Computed values

r²SCAN gives a Ga atom (bonded to 4 O; 2.78 Å from the defect) at interstitial H (charge -1; as H on metal; nearest metals In at 1.7 Å, Ga at 2.6 Å, In at 2.7 Å, Ga at 2.8 Å and Zn at 2.8 Å) in amorphous InGaZnO_x (In/Ga/Zn molar ratio 1/4/1) (remark: not checked against measurements; a learned potential made the glass; usually not the lowest form at this charge; without the cell's charged background, about 0.2 eV higher per unit of positive charge; with the core hole its sign may differ) a ΔEB(Ga 1s, initial state) with respect to the pristine-film Ga average of 0.04 eV and a defect-induced initial-state shift in the Ga 1s binding energy of the same atom of -0.41 eV. r²SCAN predicts that a Ga atom (bonded to 4 O; 3.74 Å from the defect) at interstitial H (charge +1; as a hydroxyl; nearest metals Ga at 2.5 Å, Ga at 2.5 Å, Ga at 2.8 Å, Ga at 2.9 Å and Ga at 3.2 Å) in amorphous Ga2O3 (a-Ga2O3) (remark: not checked against measurements; a learned potential made the glass; includes a lasting rearrangement of the glass; without the cell's charged background, about 0.2 eV higher per unit of positive charge; with the core hole its sign may differ) has a ΔEB(Ga 1s, initial state) with respect to the pristine-film Ga average of 0.20 eV and a defect-induced initial-state shift in the Ga 1s binding energy of the same atom of -0.02 eV. r²SCAN predicts that a Ga atom (neighbours O at 1.86, 1.89, 1.92 and 2.04 Å; H at 1.82 Å; nearest metal Ga at 3.05 Å; 1.82 Å from the defect) at an O vacancy holding one H (charge -1; as H on metal; the missing O was bonded to 3 Ga; nearest metals Ga at 1.9 Å, Ga at 2.1 Å, Ga at 2.2 Å, Ga at 3.2 Å and Ga at 3.3 Å) in amorphous In-Ga oxide (In:Ga = 1:5) (remark: not checked against measurements; a learned potential made the glass; metals trap two of the electrons, and in HSE06 such forms are almost never as stable as charge +1; without the cell's charged background, about 0.2 eV higher per unit of positive charge; with the core hole its sign may differ) has a ΔEB(Ga 1s, initial state) with respect to the pristine-film Ga average of -0.10 eV and a defect-induced initial-state shift in the Ga 1s binding energy of the same atom of 0.28 eV.